DFT results

| compound | symmetry | case | theory | remark | result |
|---|---|---|---|---|---|
| K2BaO2 | R-3m | (0001) face | r²SCAN+rVV10 | - | VBM depth below vacuum 1.38 eV |
| Fe in Al at 520 °C and +1 GPa | - | - | LDA | positive pressure is hydrostatic tension | solute–vacancy exchange barrier 1.62 eV; jump-rate prefactor 3.19 THz; activation energy of diffusion of the solute 2.32 eV; log₁₀[D_solute/(cm² s⁻¹)] -16.61 |